Calculated properties

amorphous InGaZnO₄ surface with 6.9 OH groups per nm², band of the O-H stretch of hydrogen-bonded OH bonded to Ga and In (one mode per cell) at the reacting site after the step O-H* + AlMe3 → O-AlMe2* + CH4, 1.2 nm² supercell / r2SCAN+rVV10 (remark: such values missed their lab check in r2SCAN+rVV10; one small patch, and a learned potential made the glass; the product may have lower forms; rough for a hydrogen-bonded group) / anharmonic wavenumber (Morse estimate) 3203 cm-1